Task: estimate the SG4 result for the (010) TaNiGe surface [Pnma] (film 3.7 angstroms in thickness).
Answer: work function φ 4.43 eV

Task: estimate the r2SCAN result for the (100) Y2Cu2Ga surface [Immm] (film 6.2 angstroms in thickness).
Answer: density of states within about 0.2 eV of the Fermi energy 0.825 states/eV per atom

Q: What does PBEsol give for a neutral barium vacancy defect (VBa) in BaZrGeO5 [C2/c] (32-atom simulation cell, with respect to the elemental phases)?
A: The formation enthalpy is 9.70 eV.

Task: estimate the PBEsol result for the (100) surface of CsCu5Se3 [Pmma] (14.9 Å film).
Answer: work function φ 4.19 eV

Task: estimate the r2SCAN+SOC result for a silicon-on-carbon substitution (SiC) (site 3 of 4) in Hf2TiC3 [P-3m1] (1 out of 24).
Answer: density of states within about 0.4 eV of the Fermi energy 0.151 states/eV per atom

Q: What does HSE12s give for the (100) ordered HgSe0.5Te0.5 surface [Pmn21] (film 13.4 angstroms in thickness)?
A: The CBM depth below vacuum is 4.51 eV.

Task: estimate the LDA result for an atomically thin sheet of In2Ga4Te5Se [Cm] (1L nanosheet) (remark: doubtful).
Answer: E_vac − E_VBM 5.17 eV

Task: estimate the PET-MAD-S 1.6 (machine-learned potential) result for an aluminum-on-tin substitution (AlSn) in PdAu6Sn [P-6m2] (1 out of 6).
Answer: substitution energy E_sub -0.80 eV